DFT results

Within ωB97M-V/SMD//B3LYP-D4 with no outer waters, the [Zn(C2H3O2)3(H2O)3]⁻ anion in water (octahedral, singlet, ligand bound by 3 carboxyl O; ligand, in any protonation state: acetate) is found to have a Wiberg bond order from Zn to the ligand's carboxyl O of 0.13, a lowest Wiberg bond order from Zn to water of 0.09 and a highest Wiberg bond order from Zn to water of 0.10.